DFT results

DFT (r2SCAN) gives the Σ3 (111)[1-10] symmetric tilt CSL boundary in CsCl-type RuAl with Al substituted by Ge (solute at its minimum-energy site, area per solute 0.62 nm²) a d_min(Ge-Ru) at the Ge solute of 2.49 Å, a d_min(Ge-Al) at the Ge solute of 3.05 Å, a Bader charge of solute Ge of 0.22 e and a V_Voronoi of the Ge solute of 14.2 Å^3.